bare θ-TaN(0001), ending in Ta, recoil ejection of N from the surface, kick along the outward normal to the N atom, which has 6 N-Ta bonds to the surface and lies 1.47 Å below the highest atom, 0.89 nm² cell at 0 K, one trajectory after a recoil of 11.13 eV | r2SCAN molecular dynamics | maximum attractive force on the departing N atom 8.07 eV/Å | height of the N atom above its initial position when the force peaks 0.80 angstrom | exit angle relative to the surface normal as the nitrogen breaks free 0 deg | parallel kinetic energy E∥ of N on clearing the surface 0.00 eV | kinetic energy of the substrate when N clears the surface 0.31 eV | maximum substrate atom displacement at the moment of N escape 0.37 angstrom
pristine Cu(110) after an uptake of 8.4 N atoms nm⁻², recoil ejection of N from the surface, kick along the outward normal to the N atom, which has 4 N-Cu bonds to the surface and is outermost, 0.72 nm² cell at 0 K, one trajectory after a recoil of 6.308 eV | r2SCAN molecular dynamics | maximum attractive force on the departing N atom 4.34 eV/Å | height of the N atom above its initial position when the force peaks 0.80 angstrom | exit angle relative to the surface normal as the nitrogen breaks free 1 deg | parallel kinetic energy E∥ of N on clearing the surface 0.00 eV | kinetic energy of the substrate when N clears the surface 0.32 eV | maximum substrate atom displacement at the moment of N escape 0.33 angstrom